Computed values

ScZr<sub>2</sub>AlN (space group No. 123) by r2SCAN meta-GGA -> Sc 3d PDOS at E<sub>F</sub> (states/eV/Sc atom) 0.69, Zr 4d PDOS at E<sub>F</sub> (states/eV/Zr atom) 1.00, Al 3p PDOS at E<sub>F</sub> (states/eV/Al atom) 0.096, N 2p PDOS at E<sub>F</sub> (states/eV/N atom) 0.10
Rb4CaPu3O8 (space group R-3m) by r2SCAN+U -> Ca 3d PDOS at E<sub>F</sub> (states/eV/Ca atom) 0.006, Pu 6d PDOS at E<sub>F</sub> (states/eV/Pu atom) 0.034, Pu 5f PDOS at E<sub>F</sub> (states/eV/Pu atom) 1.28, O 2p PDOS at E<sub>F</sub> (states/eV/O atom) 0.045
Mn<sub>2</sub>ZrAl (space group No. 225) by r2SCAN meta-GGA -> Mn 3d PDOS at E<sub>F</sub> (states/eV/Mn atom) 0.76, Zr 4d PDOS at E<sub>F</sub> (states/eV/Zr atom) 0.85, Al 3p PDOS at E<sub>F</sub> (states/eV/Al atom) 0.36
Ni<sub>2</sub>Pd<sub>3</sub>Pt (space group No. 12) by r2SCAN meta-GGA -> Ni 3d PDOS at E<sub>F</sub> (states/eV/Ni atom) 0.83, Pd 4d PDOS at E<sub>F</sub> (states/eV/Pd atom) 0.62, Pt 5d PDOS at E<sub>F</sub> (states/eV/Pt atom) 0.57
ZrNi<sub>2</sub>Au (space group No. 119) by r2SCAN meta-GGA -> Zr 4d PDOS at E<sub>F</sub> (states/eV/Zr atom) 0.39, Ni 3d PDOS at E<sub>F</sub> (states/eV/Ni atom) 0.21, Au 5d PDOS at E<sub>F</sub> (states/eV/Au atom) 0.033
Ta<sub>2</sub>V<sub>3</sub>Si (space group No. 194) by r2SCAN meta-GGA -> Ta 5d PDOS at E<sub>F</sub> (states/eV/Ta atom) 0.67, V 3d PDOS at E<sub>F</sub> (states/eV/V atom) 1.02, Si 3p PDOS at E<sub>F</sub> (states/eV/Si atom) 0.24
Sc<sub>4</sub>CoRh<sub>2</sub>Zn (space group No. 166) by r2SCAN meta-GGA -> Sc 3d PDOS at E<sub>F</sub> (states/eV/Sc atom) 0.35, Co 3d PDOS at E<sub>F</sub> (states/eV/Co atom) 0.21, Rh 4d PDOS at E<sub>F</sub> (states/eV/Rh atom) 0.24, Zn 3d PDOS at E<sub>F</sub> (states/eV/Zn atom) 0.012
YRh<sub>2</sub>Al<sub>3</sub> (space group No. 191) by r2SCAN meta-GGA -> Y 4d PDOS at E<sub>F</sub> (states/eV/Y atom) 0.88, Rh 4d PDOS at E<sub>F</sub> (states/eV/Rh atom) 0.42, Al 3p PDOS at E<sub>F</sub> (states/eV/Al atom) 0.46
Mn<sub>4</sub>Pd<sub>4</sub>Pt<sub>5</sub> (space group No. 87) by r2SCAN meta-GGA -> Mn 3d PDOS at E<sub>F</sub> (states/eV/Mn atom) 0.19, Pd 4d PDOS at E<sub>F</sub> (states/eV/Pd atom) 0.49, Pt 5d PDOS at E<sub>F</sub> (states/eV/Pt atom) 0.60
SrAl<sub>2</sub> (space group No. 74) by r2SCAN meta-GGA -> Sr 4d PDOS at E<sub>F</sub> (states/eV/Sr atom) 0.16, Al 3p PDOS at E<sub>F</sub> (states/eV/Al atom) 0.13
AgRuSbO<sub>6</sub> (space group No. 15) by r2SCAN meta-GGA -> Ag 4d PDOS at E<sub>F</sub> (states/eV/Ag atom) 0.054, Ru 4d PDOS at E<sub>F</sub> (states/eV/Ru atom) 0.041, Sb 5s PDOS at E<sub>F</sub> (states/eV/Sb atom) 0.001, Sb 5p PDOS at E<sub>F</sub> (states/eV/Sb atom) 0.002, O 2p PDOS at E<sub>F</sub> (states/eV/O atom) 0.020
CrMn<sub>2</sub>Ru<sub>5</sub> (space group No. 8) by r2SCAN meta-GGA -> Cr 3d PDOS at E<sub>F</sub> (states/eV/Cr atom) 0.81, Mn 3d PDOS at E<sub>F</sub> (states/eV/Mn atom) 0.51, Ru 4d PDOS at E<sub>F</sub> (states/eV/Ru atom) 0.90
CaYCuSi3 (space group Fmmm) by r2SCAN meta-GGA -> Ca 3d PDOS at E<sub>F</sub> (states/eV/Ca atom) 0.31, Y 4d PDOS at E<sub>F</sub> (states/eV/Y atom) 0.91, Cu 3d PDOS at E<sub>F</sub> (states/eV/Cu atom) 0.094, Si 3p PDOS at E<sub>F</sub> (states/eV/Si atom) 0.17
Au<sub>8</sub>In<sub>2</sub>Sb (space group No. 2) by r2SCAN meta-GGA -> Au 5d PDOS at E<sub>F</sub> (states/eV/Au atom) 0.082, In 5s PDOS at E<sub>F</sub> (states/eV/In atom) 0.12, In 5p PDOS at E<sub>F</sub> (states/eV/In atom) 0.30, Sb 5s PDOS at E<sub>F</sub> (states/eV/Sb atom) 0.068, Sb 5p PDOS at E<sub>F</sub> (states/eV/Sb atom) 0.53
ScHf<sub>2</sub>Pd<sub>4</sub>Si<sub>4</sub> (space group No. 71) by r2SCAN meta-GGA -> Sc 3d PDOS at E<sub>F</sub> (states/eV/Sc atom) 1.11, Hf 5d PDOS at E<sub>F</sub> (states/eV/Hf atom) 0.56, Pd 4d PDOS at E<sub>F</sub> (states/eV/Pd atom) 0.33, Si 3p PDOS at E<sub>F</sub> (states/eV/Si atom) 0.32
LaYMg<sub>2</sub> (space group No. 123) by r2SCAN meta-GGA -> La 5d PDOS at E<sub>F</sub> (states/eV/La atom) 1.38, La 4f PDOS at E<sub>F</sub> (states/eV/La atom) 0.11, Y 4d PDOS at E<sub>F</sub> (states/eV/Y atom) 1.23